DFT (r2SCAN) predicts that Al substituting for Co at the coincidence interface of Si-terminated CoSi2(111) with Ta-terminated WC-type TaN(0001) (most compressed Co site, solute density 1/0.86 nm⁻², coincidence cell 7:12, twist 10.9°, ε(TaN) = -2.2%, -2.2%) (remark: not checked against measurements; an idealized interface, with no sites tried inside the TaN; the solute relaxes over 1 Å off that site) has an E_seg vs. substitutional solute in bulk CoSi₂ (E_seg < 0: segregation favored) of 0.28 eV.
RPBE gives substitutional Co on the Si sublattice at the Σ5 (310)/[001] STGB in fluorite CoSi₂ (0.89 nm² per antisite atom) (remark: not checked against measurements; the antisite atom relaxes over 1 Å off that site) a segregation energy at the most stable site, relative to a substitutional site in bulk CoSi₂ (negative = favorable segregation) of -1.23 eV.
r²SCAN+rVV10 predicts that P substituting for Si at the coincidence interface of Si-terminated CoSi2(111) with two sheets of graphene (one solute atom per 1.10 nm², matched at 3:7 surface cells, rotated by 10.9°, graphene strained by 0.1% and 0.1%) (remark: not checked against measurements; an idealized interface, with no sites tried inside the graphene) has a segregation energy at the most stable site, relative to a substitutional site in bulk CoSi₂ (negative = favorable segregation) of -0.83 eV.
DFT (PBEsol) predicts that Cl replacing Si at the coincidence interface between Si-terminated CoSi₂(111) and Si-terminated 3C-SiC(111) (1 solute per 1.10 nm², 9:13 surface unit cell match, twist angle 13.9°, SiC strain 1.5% and 1.5%) (remark: not checked against measurements; an idealized interface, with no sites tried inside the SiC) has a segregation energy at the most stable site, relative to a substitutional site in bulk CoSi₂ (negative = favorable segregation) of -1.42 eV.
DFT (r2SCAN) predicts that Cu substituting for Co at the coincidence interface of Si-terminated CoSi2(111) with β-Si3N4(0001) (most open Co site substituted (one solute per 0.49 nm²), 4:1 commensurate cells, misorientation 0°, Si₃N₄ strains -1.2% and -1.2%) (remark: not checked against measurements; an idealized interface, with no sites tried inside the Si3N4) has an E_seg vs. substitutional solute in bulk CoSi₂ (E_seg < 0: segregation favored) of -0.49 eV.
DFT (PBEsol) gives Cl-for-Si substitution at the Ti(0001)/Si-terminated CoSi₂(111) CSL interface (areal solute density 1/0.86 nm⁻², commensurate 7:12 surface cells, θ = 10.9°, ε(Ti) = -2.2%, -2.2%) (remark: not checked against measurements; an idealized interface, with no sites tried inside the Ti; the partner has distorted; the interface was relaxed in a higher electronic state; the solute relaxes over 1 Å off that site) a segregation energy at the most stable site, relative to a substitutional site in bulk CoSi₂ (negative = favorable segregation) of -2.16 eV.
RPBE predicts that S substituting for Si at the coincidence interface of Si-terminated CoSi2(111) with bcc Ta(110) (areal solute density 1/1.22 nm⁻², commensurate 5:8 surface cells, θ = 24.7°, ε(Ta) = 0.5%, -1.5%) (remark: not checked against measurements; an idealized interface, with no sites tried inside the Ta) has a segregation energy at the most stable site, relative to a substitutional site in bulk CoSi₂ (negative = favorable segregation) of -0.84 eV.
DFT (PBEsol) gives Co-for-Si substitution at the Ru(0001)/Si-terminated CoSi₂(111) CSL interface (area per antisite 0.86 nm², commensurate at 7:13 surface cells, twist angle of 5.2°, in-plane strains of 2% and 2% in Ru) (remark: not checked against measurements; an idealized interface, with no sites tried inside the Ru; the antisite atom relaxes over 1 Å off that site) a segregation energy at the most stable site, relative to a substitutional site in bulk CoSi₂ (negative = favorable segregation) of -0.55 eV.